First-principles data

With DFT-r2SCAN, we obtain for Ta3Si (P4_2/n) a calculated E_gap of 0.00 eV. Measurements on Ta3Si (A15, Pm-3n) find a band gap of 0 eV (a metal, no gap).
Calculations on Zn3S2F2 (I-4m2) with DFT-HSE06 yield a calculated E_gap of 3.63 eV.
With DFT-HSE06, we obtain for TiAuSn (F-43m) a calculated E_gap of 0.00 eV.
Calculations on CaLaS2F (P4/nmm) with DFT-HSE06 yield a calculated E_gap of 2.21 eV.
Calculations on Al23O27N5 (R3m) with DFT-HSE06 yield a calculated E_gap of 5.79 eV. Experiment gives Al23O27N5 (spinel, Fd-3m) a band gap of 6.2 eV.
With DFT-HSE06, we obtain for KAl3Ti2O9 (P-3) a calculated E_gap of 5.07 eV.
Calculations on CsPt4P (P4/mmm) with DFT-r2SCAN yield a calculated E_gap of 0.00 eV.
With DFT-r2SCAN, we obtain for ZrVGe (I4/mmm) a calculated E_gap of 0.00 eV.
With DFT-HSE06, we obtain for indium(I) iodide (InI) (Fm-3m) a calculated E_gap of 1.73 eV.
With DFT-HSE06, we obtain for HgTh(AsO4)2 (I-4) a calculated E_gap of 3.91 eV.
Calculations on VNi (P4/mmm) with DFT-PBE yield a calculated E_gap of 0.00 eV.
Calculations on PbThI6 (P-31c) with DFT-HSE06 yield a calculated E_gap of 2.94 eV.
With DFT-r2SCAN, we obtain for Chevrel-phase TlMo6S8 a calculated E_gap of 0.00 eV. As measured, TlMo6S8 (R-3) has a band gap of 0 eV (Mo6PbS8 type, a metal, no gap).
Calculations on vacancy-ordered double perovskite cesium hafnium iodide with r2SCAN+rVV10 yield a calculated E_gap of 2.41 eV.
Calculations on BaGaGeH (P3m1) with r2SCAN+rVV10 yield a calculated E_gap of 0.61 eV.
Calculations on RbBaPt4 (F-43m) with DFT-r2SCAN yield a calculated E_gap of 0.00 eV.